DFT results

We ran HSE06 hybrid DFT on MnCuP (P4222) and found that its cell volume per atom is 15.5 Å3/atom.